graphene-supported Re_5 cluster, most stable structure that is 3D or stands on the surface | r²SCAN+rVV10 | closest Re···Re contact within the cluster 2.25 Å | shortest bond length to surface C 2.24 Å | total Bader charge of the cluster 1.13 e | net spin magnetization of the cluster by Hirshfeld partitioning 0.0 μB | adhesion energy of the cluster to the support, without cluster relaxation energy (positive = attractive) 3.12 eV